First-principles data

compound & space group & case & theory & remark & result \\
\hline
reaction Ni(CH3N(CH3)CH2CHN(CH3)CH3)* → Ni* + CH3N(CH3)CH2CHN(CH3)CH3* on Ni-terminated δ-Ni2Si(100) (axes b < a < c) & - & - & rev-vdW-DF2 & this method puts whole depositions too far uphill & ΔE of reaction with adsorbates at infinite separation 0.11 eV \\
initially bare monoclinic HfO2(-111), after adsorbing 5.3 HBr per nm² & - & 1.31 nm² cell & r2SCAN+rVV10 & a rebuilt layer, which a real surface needn't reach; from a provisional projection & baseline mean ICOHP per surviving Hf–O back bond, prior to modification, surface Hf that goes on to bond 1 added Br -4.66 eV; average Hf-O back-bond ICOHP after surface modification (unbroken bonds, surface Hf with 1 added Br) -4.45 eV \\
gaseous tert-butanol (tBuOH) & - & C atom (bonded to O and 3 C), isolated molecule & HSE06 ΔSCF on r2SCAN+rVV10 geometries & - & C 1s BE (vs. E_vac, one-point calibration to experiment) 292.28 eV; shift in C 1s core ionisation energy relative to carbon attached to 4 H in CH4 gas 1.44 eV \\
amorphous In-Ga-Zn oxide (In:Ga:Zn = 1:1:2) & - & O atom (bonded to 1 In, 1 Ga and 1 Zn; 3.68 Å from the defect) at interstitial H (charge +1; as a hydroxyl; nearest metals Zn at 2.2 Å, Zn at 2.4 Å, Zn at 2.5 Å, Ga at 2.5 Å and In at 2.7 Å) & r²SCAN & not checked against measurements; a learned potential made the glass; without the cell's charged background, about 0.2 eV higher per unit of positive charge; with the core hole its sign may differ & initial-state O 1s binding energy relative to the average for oxygen in the defect-free film -0.17 eV; initial-state ΔBE(O 1s) vs. the same atom without the defect 0.13 eV \\
self-supporting (101)-cut sheet of tetragonal anatase (I41/amd) TiO2 made up of 4 layers of cations & - & 2×1 cell, with 4 H2O taken up on each face per 39 Å² cell & PBEsol on r2SCAN+rVV10 geometries & not checked against measurements; some molecules are loosely bound and turn easily; sensitive to the arrangement of H & vacuum-level difference ΔE_vac between the two sides (absolute value) 0.01 eV \\
gas-phase reaction MoCl5(OH)⁻ → MoCl5 + OH⁻ & - & - & ωB97M-V//ωB97X-D3(BJ) & not checked against measurements; far from the other functionals & ΔE_diss(0 K) 4.92 eV \\
bare monoclinic WO3(001) & - & ordered monolayer of the thiol C18H38S (R-SH → RS* + H*, R = octadecyl, H* on a surface anion) & r2SCAN+rVV10 on rev-vdW-DF2 geometries & this kind of calculation missed its lab check; at one density or more, protons moved, so the layer isn't quite the equation's product & energetically most favourable coverage on a per-molecule basis, of 1.84 and 3.69 3.69 molecules/nm² \\
Ir(111), with a quarter layer of O in fcc hollows (2×2) & - & C atom (in C9H15Pt; bonded to 3 H and Pt; 5.4 Å above the adsorbate-free surface's top heavy atom) of the adsorbed product of the step Pt(MeCp)Me3 → C9H15Pt* + H* (Pt(MeCp)Me3 dissociates at a C-H bond of the ring's methyl), coverage 0.98 per nm² & r2SCAN ΔSCF on r2SCAN+rVV10 geometries & not checked against measurements; the product may have lower forms; a charge-transfer final state, so the main line may lie higher & C 1s binding energy shift relative to C bonded to 3 H and Pt in gas-phase MeCpPtMe3, with the work function of the adsorbate-free surface added 0.52 eV; final-state (screening) part of the C 1s shift (relative to C bonded to 3 H and Pt in gaseous Pt(MeCp)Me3, after adding the adsorbate-free surface's work function) -1.81 eV \\
homogeneous gas-phase silylation step SiH3N(CH3)2 + SiH4 → Si2H6 + HN(CH3)2 & - & - & ωB97M-V//ωB97X-D3(BJ) & - & quantum tunnelling correction factor at 100 °C from the Eckart model for the highest transition state 1; quantum tunnelling correction factor at 200 °C from the Eckart model for the highest transition state 1; quantum tunnelling correction factor at 300 °C from the Eckart model for the highest transition state 1; quantum tunnelling correction factor at 400 °C from the Eckart model for the highest transition state 1 \\
gaseous YCl2(SMe)⁻ & - & doublet, anion of: dichloro(methanethiolato)yttrium & ωB97X-D3(BJ) & - & ZPE 1.101 eV; minimum harmonic frequency ω_min 50 1/cm; ω_max (harmonic) 3148 1/cm \\
wurtzite Zn0.67Mg0.33O with yttrium substituted on 8.33% of cation sites and a compensating cation-vacancy concentration of 4.17% of cation sites & - & stress-free, one quasi-random Zn26Mg16Y4O48 cell & r²SCAN & not checked against measurements & kt² 13.0 % \\
gaseous Mo(CO)(NO) & - & name: carbonyl(nitrosyl)molybdenum & ωB97M-V//ωB97X-D3(BJ) & a ground state's spin is unsure; spin-contaminated & energy of the optimised cation relative to the vertically ionised molecule -0.34 eV; energy of the relaxed anion relative to the anion at the neutral geometry -0.03 eV \\
amorphous In-Ga-Zn-O (In:Ga:Zn = 1:3:2) & - & O atom (neighbours Ga at 1.90 Å (which has 3 O), Ga at 1.91 Å (4 O), Zn at 2.17 Å (5 O), In at 2.19 Å (5 O); 2.96 Å from the defect) at an O vacancy (charge 0; the missing O was bonded to 1 In and 2 Ga; nearest metals Ga at 1.5 Å, Ga at 1.6 Å, In at 2.7 Å, Zn at 3.3 Å and In at 3.5 Å), 1 eV broadening, energy scale calibrated to ZnO's measured peak & r2SCAN with a full core hole & not checked against measurements; a learned potential made the glass & O K-edge absorption intensity at the top of peak 1 of 3 (as a cross section) 0.99 Mb; O K-edge XAS peak cross-section (peak 2 of 3) 1.18 Mb; O K-edge XANES intensity at the top of peak 3 of 3 (as a cross section) 0.36 Mb \\
cubic boron monoarsenide & F-43m, cubic & Sb_{B} defect & DD-RSH-CAM & a further charge may be stable & upper limit of the stable charge-state range 2 e; minimum stable charge state 0.00 e \\
the aqueous cleavage of the Hf-N bond of Hf(OH)3-NHHf(OH)3 (a cluster model of the oxidised surface of a nitride of Hf) by acid hydrolysis with H3O⁺ & - & 3 further explicit waters, etchant at 1 mol/L, hydrolysis & ωB97M-V/SMD//B3LYP-D4 & this method missed its lab check; no saddle was found, so a constrained structure stands in for it; includes the metal's uptake of water; the metal may hold too few waters; forms with a further bridge, which can be much lower, were left out & electronic energy of the Hf–N bond-breaking TS with respect to the isolated reactants -195.6 kJ mol⁻¹ \\
wurtzite Al0.67Sc0.33N with hafnium substituted on 6.25% of cation sites and a compensating cation-vacancy concentration of 2.08% of cation sites & - & stress-free, one quasi-random Al28Sc16Hf3N48 cell, uniform polarization reversal through the layered hexagonal structure & HSE06 on r2SCAN+rVV10 geometries & not checked against measurements & ferroelectric switching barrier 55.8 meV per formula unit \\
cubic ruthenium monoaluminide & Pm-3m, cubic & isolated 1.04 nm thick (100) slab, 7 atomic layers, both faces Al-terminated, with 5.6 Cl atoms/nm² adsorbed in an ordered layer on the top face, 300 K, current along [011] & r²SCAN & not checked against measurements & ballistic conductance normalised to width 10.4 G₀/nm; Sharvin conductance per unit area 0.773 ×10¹⁵ S/m²; ballistic G/A as a fraction of the bulk value 0.568; conductivity normalised by its bulk value at the same constant τ 0.500; ballistic conductance relative to the clean film along the same crystal direction 1.04 \\
neutral K atom interacting with a neutral Lu atom in vacuum & - & lowest electronic state found, head-on collision, by centre-of-mass energy & scalar-relativistic ωB97M-V & not checked against measurements & closest-approach distance at 1000 eV 0.596 angstrom; closest-approach distance at 3000 eV 0.4247 angstrom \\
gas-phase ion-pair formation e⁻ + Ti(MeCp)F3 → TiF3⁻ + MeCp⁺ + e⁻ & - & - & B2GP-PLYP-D3(BJ)//ωB97X-D3(BJ) & not checked against measurements; a ground state's spin is unsure & thermochemical threshold E_th(0 K) 10.27 eV \\
aqueous-phase [Co(C6H5N3)(H2O)5]2+ & - & octahedral, quartet, ligand bound by 1 ring N, protonated at ring N; ligand, in any protonation state: benzotriazole & ωB97M-V/SMD//B3LYP-D4 with no outer waters & - & Co-N(ring) bond order (Wiberg) 0.21; minimum cobalt–water Wiberg bond index 0.15; largest Co–water Wiberg bond order 0.16 \\
cubic Ga2 Li1 Pt1 & Fm-3m, cubic & r2SCAN structure & HSE06 & - & average carrier speed at the Fermi level 13.2 ×10⁵ m/s \\
monoclinic (P21/c) HfO2 with Y on 6.25% of the cation sites, compensating vacancies on 1.56% of the O sites and uncompensated vacancies on 1.56% of the O sites & - & stress-free, one quasi-random Hf30Y2O62 cell & HSE06 & not checked against measurements & pseudocubic short-axis length 5.144 angstrom; median of the three pseudocubic lattice parameters 5.187 angstrom; long-axis lattice parameter of the pseudocubic cell 5.312 angstrom \\
In-Zn-O in the amorphous phase (In:Zn at. ratio 1:3) & - & H atom (neighbours Zn at 1.70 Å (which has 3 O), In at 2.03 Å (5 O); nearest O at 2.49 and 2.59 Å; H at 1.84 Å) at an O vacancy holding two H (charge +1; as two H on metals; the missing O was bonded to 2 In and 2 Zn; nearest metals Zn at 1.8 Å, Zn at 2.4 Å, In at 2.5 Å, In at 2.6 Å and Zn at 2.7 Å) & HSE06 on r2SCAN geometries & a learned potential made the glass; the structure isn't a minimum in HSE06; this form is never the stable one in HSE06 & isotropic hyperfine coupling a_iso(¹H) 663 MHz; principal ¹H hyperfine coupling constant of least magnitude 659 MHz; ¹H HFCC (intermediate-magnitude principal component) 664 MHz; ¹H hyperfine coupling tensor principal component (largest in magnitude) 667 MHz \\
the bcc Mo(110) / 7.2 N atoms per nm² / hcp Ru(0001) junction & - & listed from the bottom up, matched at 14:15 surface cells, strained by up to 1.4%, each crystal's close-packed rows turned from the last one's by 11° & r²SCAN & this method missed its lab check; an idealized interface; the parted faces rebuild & work of separation for the easiest cleavage plane 3.85 J/m^2 \\